First-principles data

HSE06 gives nickel cobalt platinum oxide (NiCoPt2O6) [R3] a net magnetic moment of 0.00 μB per atom. r²SCAN predicts that Li2N2Si [P42/nmc] has a net magnetic moment of 0.00 μB per atom. r²SCAN gives silver aluminum telluride (AgAlTe2) [P-4m2] a net magnetic moment of 0.00 μB per atom. r²SCAN gives Ag3Ba2Br2O4 [I4/mmm] a net magnetic moment of 0.00 μB per atom. r²SCAN gives lutetium aluminum oxide (Lu4Al2O) [I4/mmm] a net magnetic moment of 0.00 μB per atom. r²SCAN gives intermetallic Sm2Ir2Cd [P4/mbm] (remark: 4f moments left out) a net magnetic moment of 0.00 μB per atom. r²SCAN predicts that intermetallic YRuGa3 [Pm-3m] has a net magnetic moment of 0.00 μB per atom. PBE gives cesium ytterbium iodide (CsYbI3) [Pnma] a net magnetic moment of 0.00 μB per atom. r²SCAN predicts that francium cesium selenide (FrCsSe2) [I-4m2] has a net magnetic moment of 0.00 μB per atom. HSE06 predicts that monoclinic AlNbO4 [C2/m] has a net magnetic moment of 0.00 μB per atom. r2SCAN+U gives Li2O5SiV [P4/nmm] (remark: the magnetic order is undecided) a net magnetic moment of 0.00 μB per atom. r2SCAN+rVV10 gives barium iron oxide (BaFe2O4) [P6322] a net magnetic moment of 0.00 μB per atom. r²SCAN gives manganese cobalt nitride (MnCo3N) [P4/mmm] a net magnetic moment of 1.70 μB per atom. r²SCAN gives intermetallic HfFe6Al6 [C2/m] a net magnetic moment of 0.97 μB per atom. r²SCAN gives yttrium platinum silicide (Y2Pt3Si5) [Ibam] a net magnetic moment of 0.00 μB per atom. r²SCAN predicts that CsMnFeAs2 [Cccm] has a net magnetic moment of 0.00 μB per atom.